Within LDA on r²SCAN+rVV10 geometries, a shorted BaTiO3 FeCAP (P4mm phase, (001) orientation) with SrO-terminated SrIrO3(001) on both sides (thickness 17 cation planes, terminated by TiO2, SrIrO3 in the cubic perovskite structure strained to match the ferroelectric, abrupt junctions, single-domain state) (remark: not checked against measurements; a band edge may be pinned at the Fermi level) is found to have an electric field across the film thickness (negative when opposing the polarisation) of -1.8 MV/cm.